First-principles data

[hybrid DFT (HSE06)] C dangling bond (backed by three Si, a C adatom over a second-layer C) near the interface of nitrided SiO2 on the polar faces of 4H-SiC, 0.4 Å into the amorphous SiO2 from interface 1, the Si face, (0001), of 4H-SiC against nitrided SiO2 (remark: one site in one model; this method missed its lab check): position of the +1/0 charge transition level relative to the valence-band maximum of 4H-SiC = 2.53 eV, +1/0 transition level below the CBM of 4H-SiC = 0.61 eV, ε(+1/0) − E_VBM, a-SiO2 = 5.09 eV, depth of the (+1/0) defect level below the conduction band edge of amorphous SiO2 = 2.39 eV